According to DD-PBE0 on HSE06 geometries, Ti on La's site in hexagonal La2O3 (P-3m1) (charge 0, spin 1/2, about Cs symmetry, nucleus: La with 7 O at 2.34 to 2.73 Å, 3.42 Å from the atom with the most spin, mean of 2 alike) (remark: hardly checked against measurements for such a metal; the isotropic part lacks core polarization) has an isotropic ¹³⁹La hyperfine coupling a of 1.86 MHz and an axial ¹³⁹La hyperfine coupling b (A∥ = a + 2b) of -0.12 MHz.